amorphous InGaZnO4 of low density (5.24 g/cm³), O atom (bonded to 2 Ga and 1 Zn; 2.94 Å from the defect) at an O vacancy holding one H (charge +1; as H on metal; the missing O was bonded to 2 Ga and 1 Zn; nearest metals Ga at 1.9 Å, Zn at 2.7 Å, Ga at 3.1 Å, Zn at 3.2 Å and Ga at 3.3 Å) by HSE06 on r2SCAN geometries (remark: such values missed their lab check; a learned potential made the glass) -> C_Q(¹⁷O) 5.73 MHz